First-principles data

Task: estimate the HSE03 result for Y2SnC (No. 166).
Answer: N(E) within ~0.4 eV of EF 0.247 states/eV per atom

Task: estimate the DFT-PBEsol result for Pt substituting for Ru in PuRu2 (Fd-3m) (1 in 16) (remark: doubtful).
Answer: lattice parameter a 7.410 Å, ⟨dNN⟩ (dopant site, 6-fold coordination) 2.652 Å and change in cell volume per atom 0.604 %

Task: estimate the PET-MAD-S 1.6 (machine-learned potential) result for a neutral Ta antisite on the Al site (site 1 of 2) in TaIr5Al4 (No. 123) (40-atom cell, chemical potentials of the pure elements).
Answer: ΔEf 1.31 eV

Q: What does MACE-MPA-0+D3(BJ) (machine-learned potential) give for chalcopyrite-type BeSiP2?
A: The heat of formation is -0.40 eV/atom.

Q: What does DFT-HSE06 give for Bi2SO6 (C2/c)?
A: The computed width of the largest electronic gap close to EF is 4.058 eV and the computed highest occupied to lowest unoccupied eigenvalue gap is 4.058 eV.

Task: estimate the DFT-PBEsol result for Ti6CrMn2Ir3 (No. 65).
Answer: N(E) within ~0.4 eV of EF 0.589 states/eV per atom and ΔH_mix relative to Ti6CrMn5 (Cmmm) and Ti6CrIr5 (Cmmm) -117.8 meV per atom

Q: What does DFT-HSE06 give for a neutral vacant S site in Pb6S2SeTe3 (No. 12) (36-atom cell, chemical potentials of the pure elements) (remark: doubtful: it includes the strain energy of another functional's geometry)?
A: The ΔEf is 2.28 eV.

Task: estimate the DFT-PBEsol result for a neutral vacant Hf site (4-fold site) in ScHf2NbO8 (No. 82) (24-atom cell, chemical potentials of the pure elements).
Answer: ΔEf 16.39 eV